formula & system & theory & remark & upper bound on the total one-step unimolecular decomposition rate constant, as log10(k/s⁻¹), at 400 °C \\
\hline
gaseous Ir(Me-amd)(CO)2 & 10 Pa in 100 Pa of N2, Me-amd: N,N'-dimethylacetamidinate & unimolecular rate theory on ωB97M-V//PBE0-D3(BJ) & this method missed its lab check on main-group rates & -1.9 \\